[B3LYP-D4/C-PCM] initial intermediate of aqueous acid hydrolysis with H3O⁺ of the Si-O bond in SiF3-OSi(OH)3, a cluster model for SiO2, 4 further explicit waters, etchant at 1 mol/L, associative path; at this point: adduct: distance between the central Si and the leaving O = 1.633 angstrom
[B3LYP-D4/C-PCM] first intermediate in the aqueous cleavage of the Si-O bond of Si(NH2)2(OH)-OSiH3 (a cluster model of silicon oxynitride) by two HF, 3 further explicit waters, etchant at 1 mol/L, its parts already together, associative path; at this point: adduct: distance between the central Si and the leaving O = 1.668 angstrom, new Si–F bond length = 1.718 angstrom, ∠(new bond, bond to LG) = 93 degrees
[B3LYP-D4/C-PCM] the third transition state in the aqueous cleavage of the Si-O bond of SiF3-OHf(OH)3 (a cluster model of a silicate of Hf) by HF2⁻, 3 further explicit waters, etchant at 1 mol/L, associative path; at this point: 2 H transfers: distance between the central Si and the leaving O = 1.742 angstrom, imag. freq. (abs. value) = 633 1/cm
[B3LYP-D4/C-PCM] the intermediate in the aqueous cleavage of the Si-O bond of Si(OH)3-OPO(OH)2 (a cluster model of phosphosilicate glass) by HF2⁻ with NH4⁺, 3 further explicit waters, etchant at 1 mol/L, its parts already together, associative path; at this point: adduct: distance between the central Si and the leaving O = 1.770 angstrom, new Si–F bond length = 1.715 angstrom, ∠(new bond, bond to LG) = 178 degrees